With HLE16, we obtain for C5H4Br2OS2 (C2/c, #15) (at 1 GPa) a hole effective mass mh* harmonically averaged over directions of 1.408 m_0.